DFT results

With DFT-r2SCAN, we obtain for the Zn15PbGe16As8P24 (101) surface [#1] (remark: may be polar) a surface energy of 0.84 J/m². Calculations on the Sr2ZrO4 (101) surface [#55] with DFT-r2SCAN yield a surface energy of 0.91 J/m². With DFT-r2SCAN, we obtain for the (310) surface of Cu2SnSeS2 [Cmc21] a surface energy of 0.34 J/m². With DFT-r2SCAN, we obtain for the Sc2Fe3Al (10-11) surface [#194] a surface energy of 1.96 J/m². With DFT-r2SCAN, we obtain for the Mg2CdTeSe2 (010) surface [#36] a surface energy of 0.40 J/m². Calculations on the LiNdGeO4 (001) surface [#60] with DFT-r2SCAN yield a surface energy of 1.00 J/m². With DFT-r2SCAN, we obtain for the Ba3Ag4Sn4 (121) surface [#71] a surface energy of 0.58 J/m². Calculations on the La2Pd5Ge2 (113) surface [#123] with DFT-r2SCAN yield a surface energy of 1.13 J/m². With DFT-PBEsol, we obtain for the (111) surface of Nb5Si3 [I4/mcm] a surface energy of 2.82 J/m². With r2SCAN+rVV10, we obtain for the TiV2Mo (114) surface [#71] a surface energy of 2.83 J/m². With DFT-r2SCAN, we obtain for the Ti15TcS32 (110) surface [#8] a surface energy of 0.45 J/m². Calculations on the (112) surface of CaTeO3 [Pca21] with r2SCAN+rVV10 yield a surface energy of 0.64 J/m². With r2SCAN+rVV10, we obtain for the (310) surface of Ta5W4 [I4/mmm] a surface energy of 3.75 J/m². Calculations on the Ta7Nb8C16Bi (001) surface [#2] with DFT-r2SCAN yield a surface energy of 1.36 J/m². With DFT-PBEsol, we obtain for the (11-21) surface of CaCd4Te5 [P3m1] a surface energy of 0.27 J/m². Calculations on the Pd3AuGa4 (11-20) surface [#146] with DFT-r2SCAN yield a surface energy of 1.14 J/m². With DFT-r2SCAN, we obtain for the Mn13Fe3 (031) surface [#38] a surface energy of 1.96 J/m². With DFT-r2SCAN, we obtain for the cuspidine-type La4Ga2O9 (11-1) surface a surface energy of 1.00 J/m². Calculations on the (-211) surface of PtICl [P-1] with r2SCAN+rVV10 yield a surface energy of 0.18 J/m². With DFT-r2SCAN, we obtain for the spinel manganese dioxide (111) surface a surface energy of 1.63 J/m². Calculations on the (001) surface of Gd2O2Te [I4/mmm] with DFT-r2SCAN yield a surface energy of 0.72 J/m². Calculations on the CuCr2Se4 (210) surface [#227] with DFT-r2SCAN yield a surface energy of 0.78 J/m². With DFT-r2SCAN, we obtain for the Bi3Nb12WO36 (10-2) surface [#1] (remark: may be polar) a surface energy of 0.75 J/m². Calculations on the Co16InSi15 (331) surface [#225] with DFT-r2SCAN yield a surface energy of 1.25 J/m². Calculations on the Na3LiGa4Se6 (131) surface [#12] with r2SCAN+rVV10 yield a surface energy of 0.43 J/m². Calculations on the Sr3Au4Al4 (110) surface [#217] with DFT-PBEsol (remark: perhaps lowered by a distortion) yield a surface energy of 0.95 J/m². With DFT-r2SCAN, we obtain for the (101) surface of HgZn2Te3 [Cc] a surface energy of 0.25 J/m². Calculations on the Tl2SnTe3 (010) surface [#62] with r2SCAN+rVV10 yield a surface energy of 0.31 J/m². With DFT-r2SCAN, we obtain for the Sc4GeTe3 (201) surface [#65] a surface energy of 0.49 J/m². With DFT-r2SCAN, we obtain for the (11-2) surface of Ca3MoO6 [P21/c] a surface energy of 1.03 J/m². Calculations on the Ag8Mg15HgGa8Te32 (121) surface [#82] with DFT-r2SCAN yield a surface energy of 0.42 J/m². With DFT-r2SCAN, we obtain for the Hf5Si4 (112) surface [#92] a surface energy of 2.22 J/m².